Calculated properties

a-InGaZnO₄ obtained at a quenching rate of 3 K ps⁻¹, O atom (bonded to 3 In and 1 Zn at 1.97 to 2.29 Å), defect-free, melt-quenched sample 4
functional: r2SCAN
remark: such values missed their lab check; a learned potential made the glass
¹⁷O quadrupole coupling C_Q (eQV_zz/h): -1.57 MHz
EFG asymmetry parameter η: 0.75